Calculated properties

Crystal  Symmetry  Method  Remark  Excess enthalpy over a mechanical mixture of R-3m RbBe4P3 and R-3m RbBe4As3 [meV atom⁻¹]
monoclinic ordered RbBe4As0.5P2.5  P2/m, No. 10  optB88-vdW  doubtful: it includes the strain energy of another functional's geometry  0.845
monoclinic ordered RbBe4As2.5P0.5  P2/m, No. 10  DFT-PBEsol  -  3.132